Within DLPNO-CCSD(T)/CBS//B3LYP-D4 plus ωB97M-V/SMD solvation, the splitting of Ge(OH)3-Cl at the Ge-Cl bond by F⁻ under aqueous conditions (3 further explicit waters, etchant at 1 mol/L, associative path) (remark: this method missed its lab check) is found to have a Gibbs energy change ΔG for forming the prereaction complex from the separated reactants at 25 °C of 14.0 kJ mol⁻¹, a Gibbs free energy change at 25 °C from the separated reactants to transition state 1 (Ge-F bond-forming step) of 28.7 kJ mol⁻¹, a Gibbs free energy change for forming the intermediate adduct from the separated reactants at 25 °C of -7.9 kJ mol⁻¹, a Gibbs free energy change ΔG on going from the separated reactants to the second TS (Ge–Cl scission) at 25 °C of -2.3 kJ mol⁻¹ and a Gibbs free energy of the product complex relative to the separated reactants at 25 °C of -19.9 kJ mol⁻¹.
Within LC-ωPBE-D3(BJ)/SMD//B3LYP-D4, the aqueous cleavage of the Si-O bond of SiF2-O in the ring SiF2O(SiH2O)4 (a cluster model of SiO2) by HF (3 further explicit waters, etchant at 1 mol/L, associative path) (remark: this method missed its lab check) is found to have a Gibbs energy change ΔG for forming the prereaction complex from the separated reactants at 25 °C of 26.8 kJ mol⁻¹, an activation free energy ΔG‡ from the isolated reactants to TS1 at 25 °C (H transfer with formation of the Si-F bond) of 39.0 kJ mol⁻¹, a Gibbs free energy change for forming the intermediate adduct from the separated reactants at 25 °C of 19.0 kJ mol⁻¹, a ΔG(separated reactants → TS2) for Si–O bond cleavage with transfer of hydrogen at 25 °C of 48.8 kJ mol⁻¹ and a Gibbs free energy of the product complex relative to the separated reactants at 25 °C of 29.1 kJ mol⁻¹.
HF2⁻-induced In–O cleavage of the anionic indium silicate cluster model [In(OH)3-OSi(OH)3]⁻ in water (3 further explicit waters, etchant at 1 mol/L, a path on which the metal first binds the new group) was studied in ωB97M-V/C-PCM//B3LYP-D4 (remark: this method missed its lab check; continuum solvation is poor at so high a charge; includes the metal's uptake of water; the metal may hold too few waters; forms with a further bridge, which can be much lower, were left out), where its Gibbs energy change ΔG for forming the prereaction complex from the separated reactants at 25 °C equals 4.7 kJ mol⁻¹, its Gibbs free energy change at 25 °C from the separated reactants to transition state 1 (In-F bond-forming step) equals 9.1 kJ mol⁻¹, its Gibbs free energy of the first intermediate (bond intact, new non-water ligand on the metal) relative to the separated reactants at 25 °C equals -28.8 kJ mol⁻¹, its ΔG‡(TS2) with respect to the separated reactants for In–F bond formation at 25 °C equals -14.0 kJ mol⁻¹, its G_rel of intermediate 2 after coordination of a new non-water ligand to the metal and before bond cleavage (25 °C, reference: separated reactants) equals -41.2 kJ mol⁻¹ and its relative free energy of TS3 (2 H transfers, 25 °C, isolated reactants = 0) equals -19.9 kJ mol⁻¹.
Within ωB97M-V/C-PCM//B3LYP-D4, the aqueous cleavage of the Si-O bond of Si(OH)2-O in the ring Si(OH)2O(SiH2O)2 (a cluster model of strained SiO2) by water (3 further explicit waters, in pure water, associative path) (remark: this method missed its lab check) is found to have a Gibbs energy change ΔG for forming the prereaction complex from the separated reactants at 25 °C of 14.4 kJ mol⁻¹, a Gibbs free energy change at 25 °C from the separated reactants to transition state 1 (Si-O bond-forming step) of 48.3 kJ mol⁻¹, a G(first intermediate, adduct) − G(separated reactants) at 25 °C of 49.5 kJ mol⁻¹, a ΔG(IM2) relative to isolated reactants (adduct, T = 25 °C) of 87.4 kJ mol⁻¹ and a Gibbs free energy of the product complex relative to the separated reactants at 25 °C of 9.4 kJ mol⁻¹.
Within LC-ωPBE-D3(BJ)/SMD//B3LYP-D4, the aqueous cleavage of the Si-O bond of Si(C3H7)(OH)2-OSiH3 (a cluster model of a low-k film or a silane's monolayer) by OH⁻ (3 further explicit waters, etchant at 1 mol/L, associative path) (remark: this method missed its lab check) is found to have a Gibbs energy change ΔG for forming the prereaction complex from the separated reactants at 25 °C of -8.1 kJ mol⁻¹, a Gibbs free energy change at 25 °C from the separated reactants to transition state 1 (Si-O bond-forming step) of 58.6 kJ mol⁻¹, a Gibbs free energy change for forming the intermediate adduct from the separated reactants at 25 °C of 40.7 kJ mol⁻¹, a Gibbs free energy change ΔG on going from the separated reactants to the second TS (Si–O scission) at 25 °C of 48.3 kJ mol⁻¹ and a Gibbs free energy of the product complex relative to the separated reactants at 25 °C of -0.5 kJ mol⁻¹.
Within ωB97M-V/SMD//B3LYP-D4, the aqueous oxidation of the Si-Si bond of SiH2(OH)-SiH2BH3⁻ (a cluster model of boron-doped silicon) by HO2⁻ (3 further explicit waters, etchant at 1 mol/L, multistep oxidation) (remark: this method missed its lab check; continuum solvation is poor at so high a charge) is found to have a Gibbs energy change ΔG for forming the prereaction complex from the separated reactants at 25 °C of 6.5 kJ mol⁻¹, a Gibbs free energy change at 25 °C from the separated reactants to transition state 1 (Si-O bond-forming step) of 33.3 kJ mol⁻¹, a Gibbs free energy change for forming the intermediate adduct from the separated reactants at 25 °C of 18.7 kJ mol⁻¹, a Gibbs free energy of TS2 (Si–O formation, Si–Si and O–O cleavage, H transfer) relative to the separated reactants at 25 °C of 53.9 kJ mol⁻¹ and a Gibbs free energy of the product complex relative to the separated reactants at 25 °C of -527.5 kJ mol⁻¹.
Within PBE0-D3(BJ)/SMD//B3LYP-D4, the aqueous cleavage of the Si-O bond of Si(CH=CH2)(OH)2-OSiH3 (a cluster model of a low-k film or a silane's monolayer) by F⁻ (3 further explicit waters, etchant at 1 mol/L, associative path) (remark: this method missed its lab check) is found to have a Gibbs energy change ΔG for forming the prereaction complex from the separated reactants at 25 °C of 11.2 kJ mol⁻¹, a Gibbs free energy change at 25 °C from the separated reactants to transition state 1 (Si-F bond-forming step) of 47.0 kJ mol⁻¹, a Gibbs free energy change for forming the intermediate adduct from the separated reactants at 25 °C of 39.7 kJ mol⁻¹, a Gibbs free energy change ΔG on going from the separated reactants to the second TS (Si–O scission) at 25 °C of 61.3 kJ mol⁻¹ and a Gibbs free energy of the product complex relative to the separated reactants at 25 °C of 23.1 kJ mol⁻¹.
Within LC-ωPBE-D3(BJ)/SMD//B3LYP-D4, the aqueous cleavage of the Ge-Ge bond of Ge(GeH3)(OH)2-GeH3 (a cluster model of germanium) by acid hydrolysis with H3O⁺ (3 further explicit waters, etchant at 1 mol/L, direct path with no adduct) (remark: this method missed its lab check; probably too high, as the hydronium must stay beside the bond) is found to have a Gibbs energy change ΔG for forming the prereaction complex from the separated reactants at 25 °C of 16.5 kJ mol⁻¹, a Gibbs energy of the transition state relative to the separated reactants (Ge-O forms, Ge-Ge breaks and H transfer, 25 °C) of 193.1 kJ/mol and a Gibbs free energy of the product complex relative to the separated reactants at 25 °C of 21.2 kJ mol⁻¹.
Within ωB97M-V/SMD//B3LYP-D4, the Si–Ge bond-breaking reaction of the SiGe model cluster Si(GeH3)(OH)2-GeH3 with HF and AcOH in water (3 further explicit waters, etchant at 1 mol/L, its parts already together, associative path) (remark: this method missed its lab check) is found to have a Gibbs energy change ΔG for forming the prereaction complex from the separated reactants at 25 °C of 20.9 kJ mol⁻¹, an activation free energy ΔG‡ from the isolated reactants to TS1 at 25 °C (H transfer with formation of the Si-F bond) of 49.3 kJ mol⁻¹, a G(first intermediate, adduct) − G(separated reactants) at 25 °C of 41.2 kJ mol⁻¹, a Gibbs free energy change ΔG on going from the separated reactants to the second TS (Si–Ge scission) at 25 °C of 52.1 kJ mol⁻¹, a relative Gibbs energy ΔG of INT2 (bond cleaved, incoming group bound to the central atom, 25 °C, separated reactants as zero) of 35.9 kJ mol⁻¹ and a relative free energy of TS3 (2 H transfers, 25 °C, isolated reactants = 0) of 38.4 kJ mol⁻¹.
the aqueous cleavage of the Ga-Sb bond of GaCl2(H2O)-SbH2 (a cluster model of GaSb) by HF (3 further explicit waters, etchant at 1 mol/L, a path on which the metal first binds the new group) was studied in r2SCAN-D4/SMD//B3LYP-D4 (remark: this method missed its lab check; includes the metal's uptake of water; the metal may hold too few waters), where its Gibbs energy change ΔG for forming the prereaction complex from the separated reactants at 25 °C equals -0.3 kJ mol⁻¹, its activation free energy ΔG‡ from the isolated reactants to TS1 at 25 °C (H transfer with formation of the Ga-F bond) equals 29.5 kJ mol⁻¹, its Gibbs free energy of the first intermediate (bond intact, new non-water ligand on the metal) relative to the separated reactants at 25 °C equals -6.4 kJ mol⁻¹, its ΔG of TS2 vs. separated reactants (H transfer, 25 °C) equals 66.3 kJ mol⁻¹, its G_rel of intermediate 2 after coordination of a new non-water ligand to the metal and before bond cleavage (25 °C, reference: separated reactants) equals 51.3 kJ mol⁻¹ and its ΔG(TS3, Ga–Sb cleavage) vs. separated reactants at 25 °C equals 49.2 kJ mol⁻¹.
the aqueous reaction Si(NH2)2F-NHSiH3 + F⁻ (Si–N cleavage, SiN_x cluster model) (4 further explicit waters, etchant at 1 mol/L, associative path) was studied in PBE0-D3(BJ)/SMD//B3LYP-D4 (remark: this method missed its lab check), where its Gibbs energy change ΔG for forming the prereaction complex from the separated reactants at 25 °C equals 17.0 kJ mol⁻¹, its activation free energy ΔG‡ from the isolated reactants to TS1 at 25 °C (H transfer with formation of the Si-O bond) equals 66.3 kJ mol⁻¹, its G(first intermediate, adduct) − G(separated reactants) at 25 °C equals 44.6 kJ mol⁻¹, its G(TS2, 2 H transfers) − G(separated reactants) at 25 °C equals 49.3 kJ mol⁻¹, its ΔG(IM2) relative to isolated reactants (adduct, T = 25 °C) equals -23.2 kJ mol⁻¹ and its free-energy change at 25 °C on going from the isolated reactants to the third transition state (formation of the Si-F bond) equals 51.2 kJ mol⁻¹.
Within r2SCAN-D4/SMD//B3LYP-D4, the NbO(OH)2-NHNbO(OH)2 + H2O2 reaction (aq, Nb–N cleavage, O–O retained, cluster model of oxidized Nb nitride surface) (3 further explicit waters, etchant at 1 mol/L, a path on which the metal first binds the new group) (remark: this method missed its lab check; includes the metal's uptake of water; the metal may hold too few waters; forms with a further bridge, which can be much lower, were left out) is found to have a Gibbs energy change ΔG for forming the prereaction complex from the separated reactants at 25 °C of -58.8 kJ mol⁻¹, a Gibbs free energy change at 25 °C from the separated reactants to transition state 1 (Nb-O bond-forming step) of -52.8 kJ mol⁻¹, a Gibbs free energy of the first intermediate (bond intact, new non-water ligand on the metal) relative to the separated reactants at 25 °C of -64.3 kJ mol⁻¹, a G_rel of intermediate 2 after coordination of a new non-water ligand to the metal and before bond cleavage (25 °C, reference: separated reactants) of -51.2 kJ mol⁻¹ and a Gibbs free energy of the product complex relative to the separated reactants at 25 °C of -156.4 kJ mol⁻¹.